Simulation summary

Ga$_8$Se$_5$S$_3$, two-dimensional (2D) nanosheet
functional: PBEsol+D3(BJ)
electron affinity χ: 3.88 eV

Hf$_3$CN$_2$ (space group P-3m1), neutral vacancy on the Hf sublattice (V$_\text{Hf}$) (next to 6 N), 24-atom cell, from the pure elements
functional: BLYP
remark: doubtful: it includes the strain energy of another functional's geometry
E$_f$: 1.60 eV

FeCoNi (space group C2/m), (100) face, 11.9 Å film
functional: r²SCAN
remark: doubtful
E$_{vac}$ − E$_F$: 4.96 eV

Ta$_2$VO$_6$ (space group P4$_2$/mnm), neutral vanadium antisite on the Ta site, 36-atom cell
functional: PBE
average outward relaxation of the first-neighbor shell around the defect: 0.031 Å
largest displacement of a host atom: 0.143 Å